Simulation summary

Task: estimate the r²SCAN result for Sr2PtAu3Al4 (P-4m2).
Answer: average Bader charge of Sr 1.42 e, average Bader charge of Pt -2.05 e, average Bader charge of Au -2.40 e and average Bader charge of Al 1.61 e

Q: What does r²SCAN give for SrSnO3 (R-3)?
A: The average Bader charge of Sr is 1.62 e, the average Bader charge of Sn is 2.51 e and the average Bader charge of O is -1.38 e.

Q: What does r²SCAN give for Ga<sub>5</sub>RhLi (P4/mmm)?
A: The average Bader charge of Li is 0.87 e, the average Bader charge of Rh is -1.06 e and the average Bader charge of Ga is 0.04 e.

Q: What does r²SCAN give for Ga<sub>2</sub>SiF<sub>6</sub> (Fm-3m)?
A: The average Bader charge of Ga is 0.93 e, the average Bader charge of Si is 3.41 e and the average Bader charge of F is -0.88 e.

Task: estimate the r2SCAN+rVV10 result for Sr<sub>8</sub>P<sub>5</sub>Te (I-4).
Answer: average Bader charge of Sr 1.39 e, average Bader charge of P -1.94 e and average Bader charge of Te -1.47 e

Q: What does r²SCAN give for Ag<sub>3</sub>RuLa<sub>4</sub> (P4/mmm)?
A: The average Bader charge of La is 1.25 e, the average Bader charge of Ru is -1.52 e and the average Bader charge of Ag is -1.16 e.

Task: estimate the r2SCAN+rVV10 result for C<sub>7</sub>H<sub>9</sub>N<sub>3</sub>O (P2<sub>1</sub>/c).
Answer: average Bader charge of C 0.25 e, average Bader charge of H 0.28 e, average Bader charge of O -1.27 e and average Bader charge of N -1.00 e

Task: estimate the r²SCAN result for CoNiPd14 (Amm2).
Answer: average Bader charge of Co 0.57 e, average Bader charge of Ni 0.39 e and average Bader charge of Pd -0.07 e